Calculated properties

* PdPt$_{4}$Sb (space group No. 2): DFT-r2SCAN distance between nearest platinum atoms 2.67 Å, minimum platinum–antimony bond distance d$_{min}$ 2.68 Å, minimum palladium–antimony bond distance d$_{min}$ 2.70 Å
* Ba$_{2}$AgAu (space group No. 11): DFT-r2SCAN distance between nearest silver atoms 2.94 Å, distance between nearest gold atoms 3.18 Å, minimum barium–gold bond distance d$_{min}$ 3.39 Å
* C13H14O3 (space group P-1): r²SCAN+rVV10 minimum carbon–hydrogen bond distance d$_{min}$ 1.08 Å, minimum carbon–oxygen bond distance d$_{min}$ 1.21 Å, distance between nearest carbon atoms 1.34 Å
* ScPd2In2 (space group P-3m1): DFT-r2SCAN minimum palladium–indium bond distance d$_{min}$ 2.72 Å, minimum scandium–palladium bond distance d$_{min}$ 2.77 Å
* K$_{2}$Cd$_{2}$TeO$_{6}$ (space group No. 12): DFT-r2SCAN minimum tellurium–oxygen bond distance d$_{min}$ 1.95 Å, minimum cadmium–oxygen bond distance d$_{min}$ 2.31 Å, minimum potassium–oxygen bond distance d$_{min}$ 2.70 Å
* Ga$_{2}$ZrF$_{6}$ (space group No. 12): r²SCAN+rVV10 minimum zirconium–fluorine bond distance d$_{min}$ 2.01 Å, minimum gallium–fluorine bond distance d$_{min}$ 2.12 Å
* NaSr$_{2}$SbBr$_{8}$ (space group No. 10): r²SCAN+rVV10 minimum antimony–bromine bond distance d$_{min}$ 2.80 Å, minimum sodium–bromine bond distance d$_{min}$ 2.85 Å, minimum strontium–bromine bond distance d$_{min}$ 2.97 Å
* Sr$_{6}$SnGe$_{2}$ (space group No. 71): DFT-r2SCAN distance between nearest germanium atoms 2.64 Å, minimum strontium–germanium bond distance d$_{min}$ 3.15 Å, minimum strontium–tin bond distance d$_{min}$ 3.50 Å
* GeIrTe (space group No. 14): DFT-r2SCAN minimum germanium–iridium bond distance d$_{min}$ 2.44 Å, minimum iridium–tellurium bond distance d$_{min}$ 2.68 Å
* Ca$_{2}$RuIrO$_{6}$ (space group No. 12): DFT-r2SCAN minimum ruthenium–oxygen bond distance d$_{min}$ 1.95 Å, minimum iridium–oxygen bond distance d$_{min}$ 1.97 Å, minimum calcium–oxygen bond distance d$_{min}$ 2.34 Å
* KCrSnSe$_{4}$ (space group No. 6): r²SCAN+rVV10 minimum chromium–selenium bond distance d$_{min}$ 2.56 Å, minimum tin–selenium bond distance d$_{min}$ 2.67 Å, minimum potassium–selenium bond distance d$_{min}$ 3.26 Å
* Ta2Co3Ni2 (space group C2/m): DFT-r2SCAN distance between nearest cobalt atoms 2.51 Å, minimum tantalum–cobalt bond distance d$_{min}$ 2.52 Å, distance between nearest nickel atoms 2.56 Å
* PdCuAu$_{6}$ (space group No. 123): DFT-r2SCAN distance between nearest gold atoms 2.83 Å, minimum copper–gold bond distance d$_{min}$ 2.83 Å, minimum palladium–gold bond distance d$_{min}$ 2.85 Å
* ZrTi$_{4}$N$_{2}$ (space group No. 166): DFT-r2SCAN minimum titanium–nitrogen bond distance d$_{min}$ 2.07 Å, distance between nearest zirconium atoms 3.01 Å
* Dy$_{5}$Au$_{2}$Sb (space group No. 140): DFT-r2SCAN minimum dysprosium–gold bond distance d$_{min}$ 2.99 Å, minimum dysprosium–antimony bond distance d$_{min}$ 3.24 Å
* Cu$_{2}$Au$_{2}$Zn$_{3}$ (space group No. 166): DFT-r2SCAN minimum copper–zinc bond distance d$_{min}$ 2.51 Å, minimum gold–zinc bond distance d$_{min}$ 2.58 Å
* Tl2Mn2SnSe6 (space group C2/m): r²SCAN+rVV10 minimum manganese–selenium bond distance d$_{min}$ 2.58 Å, minimum tin–selenium bond distance d$_{min}$ 2.70 Å, minimum thallium–selenium bond distance d$_{min}$ 3.18 Å
* Sc2Co2Ni15 (space group R-3m): DFT-r2SCAN distance between nearest cobalt atoms 2.30 Å, distance between nearest nickel atoms 2.34 Å, minimum scandium–nickel bond distance d$_{min}$ 2.83 Å
* Ti$_{3}$Pt$_{4}$In (space group No. 51): DFT-r2SCAN minimum titanium–platinum bond distance d$_{min}$ 2.74 Å, minimum platinum–indium bond distance d$_{min}$ 2.81 Å
* Li$_{2}$CaMg$_{2}$Si$_{2}$ (space group No. 166): DFT-r2SCAN minimum lithium–silicon bond distance d$_{min}$ 2.58 Å, minimum magnesium–silicon bond distance d$_{min}$ 2.77 Å, minimum calcium–magnesium bond distance d$_{min}$ 3.20 Å
* Ba$_{3}$CuAg (space group No. 12): r²SCAN+rVV10 distance between nearest copper atoms 2.43 Å, distance between nearest silver atoms 3.06 Å, minimum barium–copper bond distance d$_{min}$ 3.13 Å, minimum barium–silver bond distance d$_{min}$ 3.38 Å
* monoclinic C₁₂H₁₀AgN₃O₅ (space group C2): r²SCAN+rVV10 minimum carbon–hydrogen bond distance d$_{min}$ 1.08 Å, minimum carbon–oxygen bond distance d$_{min}$ 1.22 Å, minimum oxygen–nitrogen bond distance d$_{min}$ 1.25 Å, minimum carbon–nitrogen bond distance d$_{min}$ 1.34 Å, distance between nearest carbon atoms 1.38 Å, minimum silver–nitrogen bond distance d$_{min}$ 2.20 Å
* La$_{3}$AgZn$_{8}$ (space group No. 160): DFT-r2SCAN distance between nearest zinc atoms 2.71 Å, minimum lanthanum–zinc bond distance d$_{min}$ 3.15 Å, minimum silver–zinc bond distance d$_{min}$ 3.20 Å
* Ca2Pt4GaGe3 (space group P-4m2): DFT-r2SCAN minimum platinum–germanium bond distance d$_{min}$ 2.44 Å, minimum platinum–gallium bond distance d$_{min}$ 2.53 Å, minimum calcium–platinum bond distance d$_{min}$ 3.22 Å